DFT results

formula & case & theory & remark & r(N-H) [Å] & shortest N–Si bond [Å] & maximum N–Si bond length [Å] & donated H-bond length (H···O) [Å] \\
\hline
clean β-Si3N4(0001) slab & surface N atom (bonded to H and 2 Si; donating an H bond to O; 0.3 Å below the adsorbate-free surface's top heavy atom) beside reacted acetylacetone (enol) (split into C5H7O2 (on N and Si) and H (on N)), adsorption density 0.67 nm⁻² & r²SCAN+rVV10 & the surface is metastable, as it has a lower form; other products may be lower & 1.02 & 1.69 & 1.70 & 2.24 \\